First-principles data

We ran r2SCAN+U on NaCr(CO3)(SO4) (space group P21) and found that its distance between the nearest carbon and oxygen atoms is 1.23 Å, its distance between the nearest sulfur and oxygen atoms is 1.46 Å, its distance between the nearest chromium and oxygen atoms is 1.93 Å and its distance between the nearest sodium and oxygen atoms is 2.37 Å.
When Na6O(PO4)Cl (space group F-43m) is calculated with DFT (r2SCAN), the conduction-band density-of-states effective mass is 0.47 m_0, the effective conduction band density of states (300 K) is 8.1e+18 per cm³, the energy difference between the first and second conduction bands is 2.94 eV and the E(VB) − E(VB−1) is 0.00 eV.